Simulation summary

compound  space group  functional  remark  highest-frequency Γ mode without LO–TO splitting [cm-1]
barium bismuth chloride Ba$_2$BiCl  R$\bar{3}$m  PET-OMAD-S (machine-learned potential)  without LO-TO splitting  102